Computed values

compound; symmetry; system; method; mean-field Curie temperature from linear-response theory [K]
Rh2FeAl; Fm-3m, no. 225; transition: Curie; PBE linear response, mean field; 685
CrSiTe3; R-3, no. 148; transition: Curie; PBE linear response, mean field; 130